Calculated properties

r²SCAN + SOC gives holes in Ba2La3Si3O12F (P63/m) (remark: The holes are so heavy that they may hop rather than move in bands, which the calculation assumes) a Seebeck coefficient at 900 K (doping 1e+18 per cm³) of 809 μV/K, a Seebeck coefficient at 900 K (doping 1e+19 per cm³) of 611 μV/K, a Seebeck coefficient at 900 K (doping 1e+20 per cm³) of 413 μV/K and a Seebeck coefficient at 900 K (doping 1e+21 per cm³) of 221 μV/K.
r²SCAN gives Ca2 Cu1 F6 (Cmce) a rms displacement along one axis at 298 K (Ca) of 0.081 Å, a rms displacement along one axis at 298 K (Cu) of 0.088 Å and a rms displacement along one axis at 298 K (F) of 0.108 Å.
HSE predicts that the Ta 4f7/2 core level of N4 Ta1 Ti3 (Pm3̄m) has a binding energy from the Fermi level of 23.93 eV.
r²SCAN gives wurtzite-kesterite Ag₂ZnSiS₄ (remark: signs depend on the cell's orientation) an ions' part of the Pockels coefficient (r11) of 1.24 pm/V, an ions' part of the Pockels coefficient (r21) of -0.84 pm/V, an ions' part of the Pockels coefficient (r62) of -0.82 pm/V, an ions' part of the Pockels coefficient (r53) of -0.82 pm/V, an ions' part of the Pockels coefficient (r31) of -0.77 pm/V and an ions' part of the Pockels coefficient (r23) of 0.10 pm/V.
PBEsol + SOC predicts that Zr5Sb3As (P63/mcm) has an electron phonon coupling lambda of 0.56, a three lowest branches share of lambda of 10 %, a superconducting temperature of 2.0 K, a superconducting temperature anisotropic of 2.2 K, a superconducting temperature by McMillan's formula of 2.3 K and a superconducting temperature by Allen and Dynes formula of 2.3 K.
r²SCAN gives C1 F1 K1 O3 Sr1 (P6̄m2) a percent change of axes for 1 percent of volume (a) of 0.33 and a percent change of axes for 1 percent of volume (c) of 0.35.
r²SCAN + SOC predicts that Ag2HgGeTe4 (I-4) (remark: The undoped crystal's own electrons and holes change the coefficient by 10 μV/K or more up to 10¹⁹ per cm³ at 300 K, up to 10¹⁹ at 600 K and up to 10²⁰ at 900 K, and the second set's often at heavier doping and lower temperature too. Those values, of which some even have their sign reversed, hang on the gap, and on giving electrons and holes the same relaxation time. r2SCAN usually makes a gap too narrow. HSE06 gives these bands a gap of 0.33 eV) has a undoped Seebeck coefficient (300 K) of -67 μV/K, a undoped Seebeck coefficient (600 K) of -69 μV/K and a undoped Seebeck coefficient (900 K) of -48 μV/K.
r²SCAN gives Ce1 Mg1 Ni4 (F4̄3m) (remark: without LO-TO splitting) a top optical phonon of 308 cm-1.